Task: estimate the r2SCAN result for ZrAg on Ge(001).
Answer: interface energy -0.72 J/m²

Task: estimate the r2SCAN result for VNi3 on β-Ga2O3(001).
Answer: interface energy 1.93 J/m²